First-principles data

Crystal; Theory; Minimum atom–atom distance between film and substrate [angstrom]; Interface dipole potential [eV]
film of tetragonal TiAlN2(001) [rock salt (100)] on orthorhombic InS(100); r²SCAN+rVV10; 2.36; -4.25